DFT results

| compound | case | method | shortest iridium-iridium bond from adsorbate to surface [angstrom] | nearest surface Ir distance from adsorbate C [angstrom] | r_max(Ir–C), adsorbate-internal bonds [angstrom] | longest intra-adsorbate C-C bond length [angstrom] |
|---|---|---|---|---|---|---|
| Ir(CH2CHCH2)2(CH2CCH2) adsorbed on Ir(111) precovered with 5.0 CH3C per nm² | 1.61 nm² cell | rev-vdW-DF2 | 2.59 | 2.12 | 2.17 | 1.50 |